First-principles data

Within TPSS, AlInN6Sc3Y (space group No. 8) (remark: doubtful: it includes the strain energy of another functional's geometry) is found to have an energy of mixing ΔE_mix (reference states: Y2Sc3AlN6 and In2Sc3AlN6, both in space group Cm) of -4.483 meV per atom.